First-principles data

Q: What does r2SCAN+U give for NiPbAg4O6 (P312)?
A: The total magnetic moment per atom is 0.0 μB per atom.

Q: What does r2SCAN give for SnCd3Cu9As3S13 (R3)?
A: The total magnetic moment per atom is 0.0 μB per atom.